Calculated properties

bare TiN(100) surface, reaction Ru(EtCp)2 → C14H17Ru* + H* (by C-H scission, on the surface's metal atoms; Ru(EtCp)2 = bis(ethylcyclopentadienyl)ruthenium) at a full inhibitor layer of pentanenitrile (bound by BuCN → C5H8N* + ½ H2; 2.8 per nm²), less one molecule per cell,, 1.78 nm² cell, gas at 10 Pa by transition-state theory on rev-vdW-DF2//r²SCAN+rVV10 (remark: not checked against measurements; its electronic state is in doubt; no saddle was found; the products lie above the transition state; with estimated vibrations) → log10 of the reaction probability per collision (250 °C) -7.6